Simulation summary

Within LDA, HfTiTa2O8 (C222) (remark: doubtful: it includes the strain energy of another functional's geometry) is found to have a formation enthalpy of -3.30 eV/atom. CdHgS2 (P-4m2) (+1% uniaxial strain along [110]) was studied in MACE-MPA-0 (machine-learned potential), where its volume equals 26.7 Å³/atom. In (Im-3m) (at 1 GPa) was studied in PET-OMAD-S (machine-learned potential), where its ΔH relative to Pm-3m equals -113.0 meV atom⁻¹. CsCl-type MgY was studied in SevenNet-l3i5 (machine-learned potential) (remark: without LO-TO splitting), where its ω_max(Γ) equals 180 1/cm. In the lab, BP (cubic, F-43m) at ambient pressure shows a static permittivity of 11 (298 K). wurtzite BP (P63mc) (at 5 GPa) was studied in LDA, where its ε(0) equals 9.4. HfTi7Si8 (Pm) (-2.4% uniaxial strain along [100]) was studied in r2SCAN, where its N(E) within ~0.4 eV of EF equals 0.353 states/eV per atom, its energy difference ΔE with respect to the unstrained lattice equals 7.715 meV atom⁻¹ and its applied uniaxial stress (σ > 0 for tension) equals -6.941 GPa. Ni2Mn2O7 (Fd-3m) was studied in PBE+U, where its volume equals 9.8 Å³/atom. In the lab, CaCd2As2 (P-3m1) shows a density of 5.74 g/cm³ (CaAl2Si2 type, X-ray density, X-ray diffraction) and a = 4.391, c = 7.184 Å (CaAl2Si2 type, X-ray diffraction). Within PBEsol, CaCd2As2 (P-3m1) is found to have a ρ of 5.844 g/cm^3, a mean distance to the closest neighbouring atom of 2.762 Å, an a-axis lattice constant of 4.379 Å, a cell length c of 7.095 Å and an average Ca-site bond length (6 nearest neighbors) of 3.027 Å. Y2ScInN4 (P4mm) was studied in LDA, where its formation enthalpy equals -1.64 eV/atom. NaMn2InSe4 (I-42m) was studied in optB88-vdW, where its volume equals 27.7 Å³/atom. Within rev-vdW-DF2, NbPtSe2Te2 (P2/m) is found to have a N(E) within ~0.2 eV of EF of 0.708 states/eV per atom. CsBa2AsCl2 (P-6m2) was studied in PBEsol (remark: doubtful), where its direction-averaged hole mass mh (harmonic mean) equals 1.301 m₀.